When SrAg$_2$ (space group Imma, no. 74) (r2SCAN-optimized geometry with lattice parameters a < b < c) is calculated with r²SCAN+SOC + Boltzmann transport with a constant mean free path (remark: not checked against measurements), the transverse orbital magnetoresistance Δρ/ρ (averaged over three axes, with field times mean free path at 100 T nm) is 2.1 %, the transverse orbital magnetoresistance Δρ/ρ (averaged over three axes, with field times mean free path at 1000 T nm) is 51 %, the longitudinal orbital magnetoresistance Δρ/ρ (averaged over three axes, with field times mean free path at 100 T nm) is 1.0 % and the longitudinal orbital magnetoresistance Δρ/ρ (averaged over three axes, with field times mean free path at 1000 T nm) is 17 %.
We ran r²SCAN+SOC + Boltzmann transport with a constant mean free path on Pd$_7$Ga$_3$ (space group C2/m, no. 12) (r2SCAN-relaxed structure, b < c < a) (remark: not checked against measurements) and found that its transverse orbital magnetoresistance Δρ/ρ (averaged over three axes, with field times mean free path at 100 T nm) is 2.2 %, its transverse orbital magnetoresistance Δρ/ρ (averaged over three axes, with field times mean free path at 1000 T nm) is 54 %, its longitudinal orbital magnetoresistance Δρ/ρ (averaged over three axes, with field times mean free path at 100 T nm) is 1.1 % and its longitudinal orbital magnetoresistance Δρ/ρ (averaged over three axes, with field times mean free path at 1000 T nm) is 28 %.
When Zr$_5$Sn$_3$Se (space group P6$_3$/mcm, no. 193) (after r2SCAN structural relaxation) is calculated with r²SCAN+SOC + Boltzmann transport with a constant mean free path (remark: not checked against measurements), the transverse orbital magnetoresistance Δρ/ρ (averaged over three axes, with field times mean free path at 100 T nm) is 2.4 %, the transverse orbital magnetoresistance Δρ/ρ (averaged over three axes, with field times mean free path at 1000 T nm) is 61 %, the longitudinal orbital magnetoresistance Δρ/ρ (averaged over three axes, with field times mean free path at 100 T nm) is 0.81 % and the longitudinal orbital magnetoresistance Δρ/ρ (averaged over three axes, with field times mean free path at 1000 T nm) is 20 %.
We ran HSE06 + Boltzmann transport with a constant mean free path on BaIr2B2 (space group I4/mmm) (r2SCAN structure) (remark: not checked against measurements) and found that its transverse orbital magnetoresistance Δρ/ρ (averaged over three axes, with field times mean free path at 100 T nm) is 1.4 %, its transverse orbital magnetoresistance Δρ/ρ (averaged over three axes, with field times mean free path at 1000 T nm) is 46 %, its longitudinal orbital magnetoresistance Δρ/ρ (averaged over three axes, with field times mean free path at 100 T nm) is 0.46 % and its longitudinal orbital magnetoresistance Δρ/ρ (averaged over three axes, with field times mean free path at 1000 T nm) is 11 %.
When RhSn$_2$ (space group Cmce, no. 64) (r2SCAN-relaxed structure, b < c < a) is calculated with HSE06 + Boltzmann transport with a constant mean free path (remark: not checked against measurements), the transverse orbital magnetoresistance Δρ/ρ (averaged over three axes, with field times mean free path at 100 T nm) is 4.1 %, the transverse orbital magnetoresistance Δρ/ρ (averaged over three axes, with field times mean free path at 1000 T nm) is 110 %, the longitudinal orbital magnetoresistance Δρ/ρ (averaged over three axes, with field times mean free path at 100 T nm) is 2.2 % and the longitudinal orbital magnetoresistance Δρ/ρ (averaged over three axes, with field times mean free path at 1000 T nm) is 30 %.
We ran PBEsol + Boltzmann transport with a constant mean free path on Rb2Au3 (space group Immm) (r2SCAN structure, axes a < b < c) (remark: not checked against measurements) and found that its transverse orbital magnetoresistance Δρ/ρ (averaged over three axes, with field times mean free path at 100 T nm) is 1.0 %, its transverse orbital magnetoresistance Δρ/ρ (averaged over three axes, with field times mean free path at 1000 T nm) is 25 %, its longitudinal orbital magnetoresistance Δρ/ρ (averaged over three axes, with field times mean free path at 100 T nm) is 0.45 % and its longitudinal orbital magnetoresistance Δρ/ρ (averaged over three axes, with field times mean free path at 1000 T nm) is 9.2 %.
When Zr2Ir (space group I4/mcm) (r2SCAN structure) is calculated with PBEsol + Boltzmann transport with a constant mean free path (remark: not checked against measurements; the lattice has imaginary phonons at 295 K in one or more functionals), the transverse orbital magnetoresistance Δρ/ρ (averaged over three axes, with field times mean free path at 100 T nm) is 2.0 %, the transverse orbital magnetoresistance Δρ/ρ (averaged over three axes, with field times mean free path at 1000 T nm) is 51 %, the longitudinal orbital magnetoresistance Δρ/ρ (averaged over three axes, with field times mean free path at 100 T nm) is 0.96 % and the longitudinal orbital magnetoresistance Δρ/ρ (averaged over three axes, with field times mean free path at 1000 T nm) is 17 %.
We ran r²SCAN+SOC + Boltzmann transport with a constant mean free path on Cu$_3$SbSe$_4$ (space group I-42m, no. 121) (after r2SCAN structural relaxation) (remark: not checked against measurements) and found that its transverse orbital magnetoresistance Δρ/ρ (averaged over three axes, with field times mean free path at 100 T nm) is 1.9 %, its transverse orbital magnetoresistance Δρ/ρ (averaged over three axes, with field times mean free path at 1000 T nm) is 66 %, its longitudinal orbital magnetoresistance Δρ/ρ (averaged over three axes, with field times mean free path at 100 T nm) is 1.3 % and its longitudinal orbital magnetoresistance Δρ/ρ (averaged over three axes, with field times mean free path at 1000 T nm) is 23 %.
When IrSn$_2$ (space group Fm-3m, no. 225) (after r2SCAN structural relaxation) is calculated with LAK + Boltzmann transport with a constant mean free path (remark: not checked against measurements), the transverse orbital magnetoresistance Δρ/ρ (averaged over three axes, with field times mean free path at 100 T nm) is 1.1 %, the transverse orbital magnetoresistance Δρ/ρ (averaged over three axes, with field times mean free path at 1000 T nm) is 20 %, the longitudinal orbital magnetoresistance Δρ/ρ (averaged over three axes, with field times mean free path at 100 T nm) is 0.72 % and the longitudinal orbital magnetoresistance Δρ/ρ (averaged over three axes, with field times mean free path at 1000 T nm) is 14 %.
We ran PBEsol + Boltzmann transport with a constant mean free path on Zr3Al4C6 (space group R-3m) (r2SCAN structure) (remark: not checked against measurements) and found that its transverse orbital magnetoresistance Δρ/ρ (averaged over three axes, with field times mean free path at 100 T nm) is 2.5 %, its transverse orbital magnetoresistance Δρ/ρ (averaged over three axes, with field times mean free path at 1000 T nm) is 88 %, its longitudinal orbital magnetoresistance Δρ/ρ (averaged over three axes, with field times mean free path at 100 T nm) is 1.3 % and its longitudinal orbital magnetoresistance Δρ/ρ (averaged over three axes, with field times mean free path at 1000 T nm) is 35 %.
We ran r²SCAN + Boltzmann transport with a constant mean free path on LaRh2P2 (space group P4/nmm) (r2SCAN structure) (remark: not checked against measurements) and found that its transverse orbital magnetoresistance Δρ/ρ (averaged over three axes, with field times mean free path at 100 T nm) is 1.5 %, its transverse orbital magnetoresistance Δρ/ρ (averaged over three axes, with field times mean free path at 1000 T nm) is 41 %, its longitudinal orbital magnetoresistance Δρ/ρ (averaged over three axes, with field times mean free path at 100 T nm) is 0.86 % and its longitudinal orbital magnetoresistance Δρ/ρ (averaged over three axes, with field times mean free path at 1000 T nm) is 14 %.
We ran HSE06 + Boltzmann transport with a constant mean free path on Rb$_3$Au$_7$ (space group Cmmm, no. 65) (at the r2SCAN equilibrium geometry, lattice constants ordered a < c < b) (remark: not checked against measurements) and found that its transverse orbital magnetoresistance Δρ/ρ (averaged over three axes, with field times mean free path at 100 T nm) is 2.2 %, its transverse orbital magnetoresistance Δρ/ρ (averaged over three axes, with field times mean free path at 1000 T nm) is 60 %, its longitudinal orbital magnetoresistance Δρ/ρ (averaged over three axes, with field times mean free path at 100 T nm) is 0.87 % and its longitudinal orbital magnetoresistance Δρ/ρ (averaged over three axes, with field times mean free path at 1000 T nm) is 18 %.